Simulation summary

1. Ba3In2TeO9 (P-3m1): DFT-r2SCAN electron density of states mass 0.22 m_e, effective density of conduction states at 300 K 2.5e+18 per cm³, distance to the next conduction band 3.79 eV, hole mass 3.1 m_e, hole density of states mass 6.7 m_e, effective density of valence states at 300 K 4.3e+20 per cm³
2. PtCuAg2 (P4mm): DFT-r2SCAN mean interband ε2 from 800 to 2500 nm 24
3. MgAg2Ga (P63/mmc): DFT-r2SCAN permittivity at 633 nm (ε1) -10, permittivity at 633 nm (ε2) 21
4. Ba12Au5In (Immm): DFT-r2SCAN magnetic moment 0.00 μB per atom
5. Ag4TeF10 (I4/m): DFT-r2SCAN Curie temperature 63 K, mean field temperature 184 K, Curie Weiss temperature 184 K, magnon bandwidth 338 meV
6. Hf2ZrIrAg2Al3 (Amm2): DFT-r2SCAN electrons per atom (filled shells, Ag 4d) 9.6, band centre from the Fermi level (filled shells, Ag 4d) -5.79 eV, electrons per atom (filled shells, Al 3p) 2.5, band centre from the Fermi level (filled shells, Al 3p) -3.19 eV
7. Y3CuTe2 (C2/m): r2SCAN+rVV10 shear modulus 26.3 GPa, Young's modulus 69.1 GPa, Poisson ratio 0.32, density 5.95 g/cm³, hydrostatic bulk modulus 62.8 GPa, universal anisotropy index 2.1
8. AgAu2Zn5 (I4/mmm): DFT-r2SCAN states at Fermi level with spin-orbit coupling 0.23 per eV per atom
9. Y4ScMg5 (P4/mmm): DFT-r2SCAN formation energy -0.09 eV per atom
10. PrTa3O9 (P21/m): DFT-r2SCAN elastic constant (C46) -2.4 GPa
11. C9H12Cl2NO4P (P-1): r2SCAN+rVV10 nearest neighbours (H–O) 1.00 Å, nearest neighbours (C–H) 1.08 Å, nearest neighbours (C–N) 1.31 Å, nearest neighbours (C–O) 1.33 Å, nearest neighbours (C–C) 1.37 Å, nearest neighbours (P–O) 1.48 Å
12. Fe2NiIr (I4/mmm): DFT-r2SCAN formation energy -0.11 eV per atom
13. Ni(SeO3)2 (P21/c): r2SCAN+U energy above hull 117 meV/atom, density 4.43 g/cm³
14. HoCo4B (P6/mmm): DFT-r2SCAN nearest neighbours (Co–B) 2.04 Å, nearest neighbours (Co–Co) 2.41 Å, nearest neighbours (Ho–B) 2.88 Å, nearest neighbours (Ho–Co) 2.88 Å
15. Ca2PdPtZn (Imm2): DFT-r2SCAN states at Fermi level with spin-orbit coupling 0.40 per eV per atom
16. FePt4CuGa2 (P4/mmm): DFT-r2SCAN nearest neighbours (Fe–Pt) 2.65 Å, nearest neighbours (Pt–Ga) 2.65 Å, nearest neighbours (Pt–Cu) 2.66 Å